r2SCAN+U run on VCrFrF6 (space group #74) finished: computed band gap = 0.00 eV
HSE06 run on Ti3La4O8S4 (space group #5) finished: computed band gap = 2.30 eV
HSE06 run on Ba3MgTa2O9 (space group P-3m1) finished: computed band gap = 4.88 eV
r²SCAN run on Al2Mg4La (space group #65) finished: computed band gap = 0.00 eV
HSE06 run on TcSbO2F8 (space group #14) finished: computed band gap = 5.02 eV
HSE06 run on CrCs5Cl8 (space group #65) finished: computed band gap = 4.26 eV
r²SCAN run on Ac2LiHS3 (space group #71) finished: computed band gap = 1.57 eV
HSE06 run on C19H18FNO (space group #4) finished: computed band gap = 4.36 eV
r²SCAN run on ZrRuAl3 (space group Pm-3m) finished: computed band gap = 0.00 eV
HSE06 run on Sr2FeNpO6 (space group P21/c) finished: computed band gap = 1.71 eV
HSE06 run on CsRbAgP (space group P21/m) finished: computed band gap = 1.66 eV
HSE06 run on CeBa4S6 (space group #167) finished: computed band gap = 2.52 eV